Simulation summary

Formula	Symmetry	Method	Remark	Excess enthalpy over a mechanical mixture of P4/nmm WO3 and P4/nmm MoO3 [meV atom⁻¹]
tetragonal MoWO6	P4mm	PBE	doubtful: the cell and its end members may not have kept one structure	4.363